compound  system  method  remark  ¹⁷O C_Q [MHz]  EFG asymmetry parameter η
amorphous phase of InGaZnO₄ (270 K/ps quench)  O atom (of a hydroxyl; neighbours Zn at 1.96 Å (which has 4 O), Zn at 1.99 Å (4 O), Zn at 2.16 Å (5 O); H at 0.990 Å; 0.99 Å from the defect) at an O vacancy holding two H (charge +2; as one H on metal and a hydroxyl; the missing O was bonded to 2 Ga and 1 Zn; nearest metals Ga at 1.8 Å, Zn at 1.9 Å, Ga at 2.4 Å, In at 2.8 Å and Zn at 3.6 Å)  HSE06 on r²SCAN geometries  such values missed their lab check; a learned potential made the glass; includes a lasting rearrangement of the glass  -4.58  0.43